First-principles data

a CsInBr<sub>2</sub>(001) slab (C2/c, no. 15) (t<sub>film</sub> = 10.0 Å) was studied in HSE, where its computed band gap equals 2.98 eV.
A neutral Li-on-Rh antisite in Li2CuRhO4 (P2/m) (32-atom cell) was studied in r²SCAN+D3(BJ) (remark: doubtful: the cells may be in different spin or electronic states, so their differences needn't come from the stated change), where its near-Fermi-level density of states (DOS, window half-width ≈ 0.4 eV) equals 0.276 states/eV per atom and its spin polarisation near the Fermi level equals -64.10 %.
Hf<sub>2</sub>Zr<sub>4</sub>S<sub>3</sub> (P-1, no. 2) was studied in r²SCAN, where its mean nearest-neighbour (NN) distance of hafnium for a coordination number of 3 equals 2.579 Å.
Within vdW-DF-cx, a hexagonal barium bromide(10-10) slab (t<sub>film</sub> = 21.9 Å) is found to have a computed band gap of 4.16 eV.
CsMg<sub>2</sub>Hg<sub>2</sub>As<sub>3</sub> (Pmmm, no. 47) was studied in r²SCANh, where its computed band gap equals 0.70 eV.
Within r²SCAN, a Ga<sub>2</sub>SbS<sub>4</sub>(100) slab (I4/m, no. 87) (t<sub>film</sub> = 3.6 Å) is found to have a near-Fermi-level density of states (DOS, window half-width ≈ 0.2 eV) of 0.720 states/eV per atom.
The Pd<sub>Ru</sub> defect in NbRu<sub>2</sub>Al (Fm-3m, no. 225) (1 out of 16) was studied in r²SCAN, where its near-Fermi-level density of states (DOS, window half-width ≈ 0.4 eV) equals 0.267 states/eV per atom.
The Ag<sub>W</sub> defect in hP12-tungsten diboride (P6<sub>3</sub>/mmc, no. 194) (1 out of 16) was studied in r²SCAN+SOC, where its near-Fermi-level density of states (DOS, window half-width ≈ 0.4 eV) equals 0.247 states/eV per atom.